Simulation summary

Crystal & Space group & Case & Functional & Remark & Result \\
\hline
Sc₃Pd₂Ni & No. 123 & - & r2SCAN & - & lattice constant a 3.223 angstrom; c 9.876 angstrom \\
Au8In3 & C2/m & Ag substituting for In (next to 11 Au and 1 In), 1 in 9 & HSE06 & doubtful: it includes the strain energy of another functional's geometry & substitution energy 0.22 eV \\
ordered BaSrSi₀.₇₅Ge₀.₂₅ & No. 215 & - & r2SCAN & - & CBM effective mass 1.12 m_0 \\
Sc₈P₂As₂BiSb₃ & No. 12 & - & r2SCAN & - & enthalpy of formation -1.30 eV per atom \\
TaCrGe & - & (101̄0) thin film, roughly 12 angstroms thick, using the ordered phase's crystallographic axes & r2SCAN & doubtful & WF 4.47 eV \\
Ge₃Si₂C & No. 156 & neutral C antisite on the Ge site (next to 3 Ge and 1 Si), 24-atom supercell, elemental reference states & r2SCAN & - & ΔE_f 0.72 eV \\
Ti₃TaC₂N₂ & No. 166 & - & SevenNet-l3i5 (machine-learned potential) & - & bulk modulus 311 GPa \\
Cr₃Co & - & (001) thin film, slab thickness ca. 8 Å, Miller indices {110} in the underlying cubic lattice, Cu substitution at the outermost Co positions & LDA & doubtful & WF 4.89 eV \\
pentatungsten trisilicide (W₅Si₃) & No. 15 & substitutional Cd impurity at the W site (6-fold site), sublattice concentration 1/20 & PET-MAD-S 1.6 (machine-learned potential) & - & substitution energy 2.86 eV \\
SrY₂Ag₂Al₇ & No. 12 & neutral Sr self-interstitial, 36-atom simulation cell & PBEsol & - & N(E) within ~0.4 eV of E_F 0.366 states/eV per atom \\
A15 niobium stannide & No. 223 & - & PBEsol & - & N(E) within ~0.4 eV of E_F 1.165 states/eV per atom \\
HfNiGe & No. 186 & - & r2SCAN & - & volume per atom 15.4 Å^3/atom \\
In₂AlAsSb₂ & No. 119 & neutral Al self-interstitial, 30-atom supercell, elemental reference states & r2SCAN & - & ΔE_f 2.49 eV \\
Sc₆Al₂O & No. 225 & - & SevenNet-0 (machine-learned potential) & - & lowest q = 0 optical phonon frequency ν_opt (minus sign if imaginary) 71.19 cm-1 \\
La2Pt4AlSi3 & C222 & - & GAM & - & N(E) within ~0.4 eV of E_F 0.597 states/eV per atom \\
MgGa₂HfO₆ & No. 146 & - & r2SCAN & - & volume per atom 10.5 Å^3/atom \\
strontium zincate (SrZnO₂) & No. 33 & (010) slab, 10.8 Å thick layer & r2SCAN & - & ionization potential (IP) 4.15 eV \\
Cs2AlHF4 & P4/mmm & - & r2SCAN & doubtful & directionally averaged hole effective mass (harmonic mean) 4.461 m_0 \\
Zr₄GaSnC₂ & No. 187 & (112̄0) slab, 5.0 Å thick layer & r2SCAN & - & surface formation energy 2.03 J m⁻² \\
La₂MnGaO₆ & No. 148 & - & r2SCAN+rVV10 & - & net magnetic moment μ 0.40 μB/atom \\
CoPt₂Ni₃ & No. 164 & (101̄0) slab, 9.1 Å thick layer & PBEsol & - & net magnetic moment μ 0.77 μB/atom \\
InGa₄AlAs₆ & No. 143 & - & r2SCAN & - & enthalpy of formation -0.46 eV per atom \\
AlSb & F-43m & Cr substituting for Al, 1 in 16 & r2SCAN & - & total spin moment per cell 3 Bohr magnetons; max. atomic spin moment m_s 3.585 Bohr magnetons \\
VCr & No. 65 & (010) slab, 6.2 Å thick layer & PBEsol & - & N(E) within ~0.2 eV of E_F 1.230 states/eV per atom \\